First-principles data

## Al2Li12Si3 in R-3m, No. 166
PBE results
formation energy: -0.2 eV/atom